Computed values

With DFT (r2SCAN), we obtain for a (1 0 3)-oriented intermetallic Co3Ga2 surface (#123) a surface formation energy of 1.93 J m-2.
Calculations on AgC3ON3 (Pbca) with DFT (r2SCAN) yield a crystallographic density Dx of 2.85 g/cc, a decomposition energy (negative if stable) of 663 meV atom⁻¹ and an energy of cohesion of 4.96 eV per atom.
Calculations on Ca3CePt4 (Pm) with DFT (r2SCAN) yield a cell volume per atom of 23.1 Å^3/atom.
With hybrid DFT (HSE06), we obtain for cesium nickel arsenide (Cs2NiAs2) (#63) a calculated band gap of 1.53 eV.
With DFT (r2SCAN), we obtain for a (1 0 2)-oriented intermetallic Hf3OsCu2 surface (#123) a surface formation energy of 2.15 J m-2.
Calculations on a (1 1 1)-oriented intermetallic FeIr3 surface (#221) with RPBE yield an energy of hydrogen adsorption with the revised Perdew–Burke–Ernzerhof (RPBE) functional of -0.34 eV, an energy of oxygen adsorption with the revised Perdew–Burke–Ernzerhof (RPBE) functional of 0.51 eV and a hydrogen adsorption energy minus oxygen adsorption energy calculated with the RPBE functional of -0.85 eV.
Calculations on LaTaON2 (#69) with r2SCANh yield a ΔHf of -2.22 eV per atom.
Calculations on Sr2CuZn2 (C2/m) with r2SCAN+rVV10 yield a B0 of 35 GPa.